{"compound": "MnCo3Ga2", "space_group": "P-3m1", "system": "neutral Ga-on-Mn antisite, 36-atom cell", "method": "DFT (r2SCAN)", "remark": "doubtful", "DOS within ~0.4 eV of E_F [states/eV per atom]": 0.567, "spin polarization near E_F [%]": 11.42, "net magnetic moment of the simulation cell (spin only) [μB]": 26.43, "largest local magnetic moment (spin contribution) [μB]": 3.341}
{"compound": "AgCuAl₂Te₄", "space_group": "I4̄, No. 82", "system": "P_Te center, 1 out of 16", "method": "DFT (r2SCAN)", "substitution energy E_sub [eV]": 0.83}
{"compound": "K₂MgC₂O₆", "space_group": "R3̄m, No. 166", "system": "V_O⁰ center, 44 atoms/cell", "method": "PBEsol0", "calculated max. energy gap near E_F [eV]": 5.285, "calculated energy separation between the highest filled and lowest empty states [eV]": 5.285}
{"compound": "cubic zinc telluride", "system": "Hf_Zn center, 6.25% Hf doping", "method": "DD-r²SCANH", "calculated max. energy gap near E_F [eV]": 1.507, "calculated energy separation between the highest filled and lowest empty states [eV]": 0.882, "net magnetic moment of the simulation cell (spin only) [μB]": 2, "largest local magnetic moment (spin contribution) [μB]": 0.971, "lab value": "undoped ZnTe (cubic, F-43m): band gap 2.2 eV (298 K)"}
{"compound": "Ti₂WMoSe₈", "space_group": "Imm2, No. 44", "system": "Sb_Se center (site 3 of 4), 1 out of 16", "method": "r²SCAN+D3(BJ)", "a-axis length [Å]": 3.358, "lattice parameter b [Å]": 26.35, "lattice parameter c [Å]": 5.817, "doped-site bond distance d_avg, averaged over the 3 nearest neighbours [Å]": 2.903, "per-atom volume change ΔV/V_0 [%]": 1.029}
{"compound": "Zr₃NiAuCuAl₃", "space_group": "P3, No. 143", "system": "V_Al⁰ center, vs. pure elements, 27 atoms/cell", "method": "MACE-MPA-0 (machine-learned potential)", "formation energy E_f [eV]": 2.67}
{"compound": "La4RhIn", "space_group": "C2/c", "system": "Al substituting for In, 1 in 4", "method": "DFT-PBEsol", "substitution energy E_sub [eV]": 0.45}
{"compound": "Ti3Ag", "space_group": "P4/nmm", "system": "(100) surface, 5.7 Å film", "method": "DFT (r2SCAN)", "remark": "doubtful: the cells may differ in a second way, such as a distortion that only some of them made, so their differences needn't come from the stated change", "DOS within ~0.2 eV of E_F [states/eV per atom]": 1.050}
{"compound": "CaZnIn", "space_group": "P31m, No. 157", "system": "Ni_Zn center, 1 out of 9", "method": "BEEF-vdW", "DOS within ~0.4 eV of E_F [states/eV per atom]": 0.604}
{"compound": "Cd2HgSSe2", "space_group": "P3m1", "system": "Sb substituting for Se (next to 1 Cd and 3 Hg), 1 in 8", "method": "DFT-PBEsol", "remark": "doubtful: the moment doesn't fit the electron count, so bands are partly filled on this k-mesh", "net magnetic moment of the simulation cell (spin only) [μB]": 0.667, "largest local magnetic moment (spin contribution) [μB]": 0.143}
{"compound": "Zr₃TiMo₂N₆", "space_group": "C2/m, No. 12", "method": "DFT-PBEsol", "frequency of the lowest Γ-point optical mode (negative values denote imaginary frequencies) [1/cm]": 122.7}
{"compound": "V₄In₂CN", "space_group": "P3̄m1, No. 164", "system": "P_C center, 1 out of 4", "method": "DFT (LDA)", "remark": "doubtful: it includes the strain energy of another functional's geometry", "substitution energy E_sub [eV]": 1.37}
{"compound": "Li₈Mn₄Br₁₅Cl", "space_group": "Imm2, No. 44", "method": "PBEsol+U", "largest local magnetic moment (spin contribution) [μB]": 4.612}
{"compound": "Zn2SnGeP4", "space_group": "I-4", "system": "Cu substituting for Zn (site 2 of 2), 25% Cu", "method": "hybrid DFT (HSE06)", "calculated max. energy gap near E_F [eV]": 1.563, "calculated energy separation between the highest filled and lowest empty states [eV]": 0.000}
{"compound": "TiAl3-type Pd₃In", "space_group": "I4/mmm, No. 139", "system": "Pt_In center, 1 out of 8", "method": "BEEF-vdW", "remark": "doubtful: it includes the strain energy of another functional's geometry", "substitution energy E_sub [eV]": 1.76}
{"compound": "NaLi₄NBr₂", "space_group": "R3̄m, No. 166", "system": "V_Na⁰ center, vs. pure elements, 32 atoms/cell", "method": "DFT (r2SCAN)", "formation energy E_f [eV]": 1.62}
{"compound": "Cd₂SnSe₄", "space_group": "I4̄, No. 82", "method": "PET-OMAD-S (machine-learned potential)", "formation enthalpy [eV atom⁻¹]": -0.46}
{"compound": "SrAu₂AgAl₂", "space_group": "P3̄m1, No. 164", "system": "(112̄0) face, d_slab = 8.8 Å", "method": "TM", "remark": "doubtful: it includes the strain energy of another functional's geometry", "surface formation energy [J/m²]": 1.16}
{"compound": "TaIr₅", "space_group": "Cmmm, No. 65", "system": "(100) face, d_slab = 3.9 Å", "method": "r²SCAN+SOC", "workfunction [eV]": 5.05}
{"compound": "PtAg₃", "space_group": "Pm3̄m, No. 221", "system": "Ir_Pt center, 1 out of 8", "method": "HSE12s", "DOS within ~0.4 eV of E_F [states/eV per atom]": 0.274}
{"compound": "MoCr", "space_group": "Pm3̄m, No. 221", "system": "(110) face, d_slab = 12.7 Å", "method": "DFT (r2SCAN)", "⟨d_NN⟩ [Å]": 2.545, "film thickness (nucleus to nucleus) [Å]": 10.57, "closest atom–atom distance [Å]": 2.470}
{"compound": "Sr₃ZnTaNbO₉", "space_group": "P3m1, No. 156", "method": "mBJ", "calculated energy gap [eV]": 3.99}
{"compound": "Zr₃SSe₅", "space_group": "P31m, No. 157", "system": "two-dimensional structure, layer count 2", "method": "DFT (LDA)", "ionization potential [eV]": 5.92}
{"compound": "ordered Sn₀.₄₃₇₅Ge₀.₃₇₅Si₀.₁₈₇₅", "space_group": "P3m1, No. 156", "system": "Sn_Ge⁰ center (site 5 of 6), 48 atoms/cell", "method": "hybrid DFT (HSE06)", "DOS within ~0.4 eV of E_F [states/eV per atom]": 0.098}
{"compound": "Nb₄V₂C₃", "space_group": "P31m, No. 157", "method": "r²SCAN+rVV10", "average volume per atom [Å³/atom]": 13.0}
{"compound": "Cd₄HgS₃Te₂", "space_group": "Cm, No. 8", "system": "Hg_Cd⁰ center (next to 3 S and 1 Te), 30 atoms/cell", "method": "MS-PBEl", "calculated energy separation between the highest filled and lowest empty states [eV]": 0.000}
{"compound": "Mg₂WRh₃", "space_group": "P4/mmm, No. 123", "system": "Pb_Mg center, 1 out of 8", "method": "DFT-PBEsol", "DOS within ~0.4 eV of E_F [states/eV per atom]": 0.585}
{"compound": "BiGaO₃", "space_group": "Cm, No. 8", "system": "Ga_Bi⁰ center, vs. pure elements, 30 atoms/cell", "method": "DFT (r2SCAN)", "formation energy E_f [eV]": -0.06}
{"compound": "Sr2SbBr", "space_group": "R-3m", "system": "Sn substituting for Sb, 1 in 7", "method": "DFT (r2SCAN)", "substitution energy E_sub [eV]": 2.21}
{"compound": "Ti3In2", "space_group": "R-3m", "system": "(10-11) surface, 7.8 Å film", "method": "DFT (r2SCAN)", "DOS within ~0.2 eV of E_F [states/eV per atom]": 0.650, "spin polarization near E_F [%]": 9.75, "largest local magnetic moment (spin contribution) [μB]": 1.038}
{"compound": "TaNb₂Ge₆", "space_group": "C222, No. 21", "system": "(001) face, d_slab = 20.2 Å", "method": "DFT (r2SCAN)", "calculated energy gap [eV]": 0.00}
{"compound": "Cs2Ba3Cu2Sb2S10", "space_group": "P-1", "system": "P substituting for S (site 1 of 5), 1 in 20", "method": "r²SCAN+D3(BJ)", "net magnetic moment of the simulation cell (spin only) [μB]": 1, "largest local magnetic moment (spin contribution) [μB]": 0.222}